Simulation summary

diamond cubic Si in Fd-3m, W on Si's site, charge 0, spin 1, about Td symmetry, nucleus: W with 4 Si at 2.44 to 2.45 Å, part of the defect and with the most spin
functional: HSE06
remark: transition-metal guests' couplings missed their lab check; much of the isotropic part may be the PAW potential's error; the PAW potential made test molecules' isotropic parts too large; the orbital term is left out, and may be large; the isotropic part lacks core polarization; in a test radical the isotropic part was over 25% off the all-electron value
isotropic component of the ¹⁸³W hyperfine interaction: -37.8 MHz

ZnGaInO4 in P2/m, #10, W–vacancy complex (W(In)–V(Ga)), Ga and Zn ordered in rows, charge +1, spin 1/2, on the In site with 6 O at a mean 2.19 Å, about C1 symmetry, nucleus: W with 7 O at 1.79 to 2.41 Å, part of the defect, 4.52 Å from the atom with the most spin
functional: HSE06
remark: transition-metal guests' couplings missed their lab check; not fully relaxed; the PAW potential made test molecules' isotropic parts too large; the isotropic part lacks core polarization; in a test radical the isotropic part was over 25% off the all-electron value
isotropic component of the ¹⁸³W hyperfine interaction: -0.06 MHz

monoclinic HfO2 in P21/c, interstitial W, charge +1, spin 1/2, about C1 symmetry, nucleus: W with 6 O at 2.09 to 2.21 Å and 4 Hf at 2.59 to 2.84 Å, part of the defect and with the most spin
functional: DD-PBE0 on HSE06 geometries
remark: transition-metal guests' couplings missed their lab check; much of the isotropic part may be the PAW potential's error; the PAW potential made test molecules' isotropic parts too large; the orbital term is left out, and may be large; the isotropic part lacks core polarization
isotropic component of the ¹⁸³W hyperfine interaction: 229 MHz

4H-SiC, W-on-Si substitution, 4H polytype, charge -1, spin 3/2, on the hexagonal site of Si, about C3v symmetry, nucleus: W with 4 C at 2.03 to 2.09 Å, part of the defect and with the most spin
functional: DD-PBE0 on HSE06 geometries
remark: transition-metal guests' couplings missed their lab check; much of the isotropic part may be the PAW potential's error; the PAW potential made test molecules' isotropic parts too large; the orbital term is left out, and may be large; the isotropic part lacks core polarization
isotropic component of the ¹⁸³W hyperfine interaction: -66.4 MHz